Computed values

We ran DFT (r2SCAN) on hexagonal Al1 Gd3 S7 V1 [No. 173] and found that its occupation n_5d per Gd atom is 1.8, its occupation n_4f per Gd atom is 7.1, its VBM-referenced center of mass of the occupied Gd 4f partial DOS is -5.56 eV, its occupation n_3p per Al atom is 1.6, its occupation n_3d per V atom is 3.8 and its VBM-referenced center of mass of the occupied V 3d partial DOS is -1.43 eV.

We ran DFT (r2SCAN) on Ca2Cu2O5 [Pna21] and found that its occupation n_3d per Cu atom is 9.0, its VBM-referenced center of mass of the occupied Cu 3d partial DOS is -2.86 eV, its occupation n_2p per O atom is 5.1 and its VBM-referenced center of mass of the occupied O 2p partial DOS is -2.17 eV.

When orthorhombic In9 La11 Ni4 [No. 65] is calculated with DFT (r2SCAN), the occupation n_5d per La atom is 2.2, the E_F-referenced center of mass of the occupied La 5d partial DOS is -1.87 eV, the occupation n_4f per La atom is 0.2, the E_F-referenced center of mass of the occupied La 4f partial DOS is -1.18 eV, the occupation n_3d per Ni atom is 8.8 and the E_F-referenced center of mass of the occupied Ni 3d partial DOS is -1.81 eV.

We ran DFT (r2SCAN) on orthorhombic B5 F3 O7 Sn1 [No. 36] and found that its occupation n_2p per O atom is 4.9, its VBM-referenced center of mass of the occupied O 2p partial DOS is -4.16 eV, its occupation n_2p per F atom is 5.5 and its VBM-referenced center of mass of the occupied F 2p partial DOS is -4.54 eV.

When hexagonal Ag1 Al1 [No. 187] is calculated with DFT (r2SCAN), the occupation n_4d per Ag atom is 9.8, the E_F-referenced center of mass of the occupied Ag 4d partial DOS is -5.98 eV, the occupation n_3p per Al atom is 2.4 and the E_F-referenced center of mass of the occupied Al 3p partial DOS is -4.31 eV.

When TaPt9Zn2 [P4/mmm] is calculated with DFT (r2SCAN), the occupation n_5d per Ta atom is 3.8, the E_F-referenced center of mass of the occupied Ta 5d partial DOS is -4.05 eV, the occupation n_5d per Pt atom is 9.0, the E_F-referenced center of mass of the occupied Pt 5d partial DOS is -3.54 eV, the occupation n_3d per Zn atom is 10 and the E_F-referenced center of mass of the occupied Zn 3d partial DOS is -7.02 eV.

When orthorhombic Ba1 Rh1 Sn2 [No. 63] is calculated with DFT (r2SCAN), the occupation n_5p per Sn atom is 2.9 and the E_F-referenced center of mass of the occupied Sn 5p partial DOS is -2.66 eV.

We ran r2SCAN+rVV10 on C2H6KN4O4P [Fdd2] and found that its occupation n_2p per O atom is 4.9, its VBM-referenced center of mass of the occupied O 2p partial DOS is -2.40 eV, its occupation n_2p per N atom is 4.2, its VBM-referenced center of mass of the occupied N 2p partial DOS is -4.77 eV, its occupation n_1s per H atom is 0.5 and its VBM-referenced center of mass of the occupied H 1s partial DOS is -7.27 eV.

When cubic Mn3 Ni2 Si1 [No. 227] is calculated with DFT (r2SCAN), the occupation n_3d per Mn atom is 5.6, the E_F-referenced center of mass of the occupied Mn 3d partial DOS is -3.20 eV, the occupation n_3d per Ni atom is 8.9, the E_F-referenced center of mass of the occupied Ni 3d partial DOS is -2.54 eV, the occupation n_3p per Si atom is 3.4 and the E_F-referenced center of mass of the occupied Si 3p partial DOS is -4.58 eV.

When SrLa2Ir9 [R-3m] is calculated with DFT (r2SCAN), the occupation n_5d per La atom is 2.3, the E_F-referenced center of mass of the occupied La 5d partial DOS is -2.80 eV, the occupation n_4f per La atom is 0.2, the E_F-referenced center of mass of the occupied La 4f partial DOS is -1.79 eV, the occupation n_5d per Ir atom is 7.9 and the E_F-referenced center of mass of the occupied Ir 5d partial DOS is -2.91 eV.

When hexagonal As1 Ca1 H2 Ni1 [No. 194] is calculated with DFT (r2SCAN), the occupation n_1s per H atom is 1.3 and the E_F-referenced center of mass of the occupied H 1s partial DOS is -5.17 eV.

We ran DFT (r2SCAN) on hexagonal Ca3 Cr1 N3 [No. 176] and found that its occupation n_3d per Cr atom is 4.6, its E_F-referenced center of mass of the occupied Cr 3d partial DOS is -4.15 eV, its occupation n_2p per N atom is 4.4 and its E_F-referenced center of mass of the occupied N 2p partial DOS is -4.29 eV.

When HfPd5Pt6 [P2/m] is calculated with DFT (r2SCAN), the occupation n_5d per Hf atom is 2.8, the E_F-referenced center of mass of the occupied Hf 5d partial DOS is -3.62 eV, the occupation n_4d per Pd atom is 9.3, the E_F-referenced center of mass of the occupied Pd 4d partial DOS is -2.78 eV, the occupation n_5d per Pt atom is 9.0 and the E_F-referenced center of mass of the occupied Pt 5d partial DOS is -3.17 eV.

When monoclinic S1 Se1 Zr1 [No. 11] is calculated with r2SCAN+rVV10, the occupation n_4d per Zr atom is 2.6, the occupation n_4p per Se atom is 4.5, the VBM-referenced center of mass of the occupied Se 4p partial DOS is -2.20 eV, the occupation n_3p per S atom is 4.6 and the VBM-referenced center of mass of the occupied S 3p partial DOS is -2.77 eV.

When Ta4C2SbP [P-6m2] is calculated with DFT (r2SCAN), the occupation n_5d per Ta atom is 4.0, the E_F-referenced center of mass of the occupied Ta 5d partial DOS is -4.08 eV, the occupation n_2p per C atom is 3.3, the E_F-referenced center of mass of the occupied C 2p partial DOS is -5.33 eV, the occupation n_5s per Sb atom is 1.5 and the E_F-referenced center of mass of the occupied Sb 5s partial DOS is -10.61 eV.

We ran r2SCAN+rVV10 on monoclinic As1 Br4 Ra4 [No. 12] and found that its occupation n_4s per As atom is 1.8, its E_F-referenced center of mass of the occupied As 4s partial DOS is -10.25 eV, its occupation n_4p per As atom is 5.0, its E_F-referenced center of mass of the occupied As 4p partial DOS is -2.40 eV, its occupation n_4p per Br atom is 5.8 and its E_F-referenced center of mass of the occupied Br 4p partial DOS is -5.83 eV.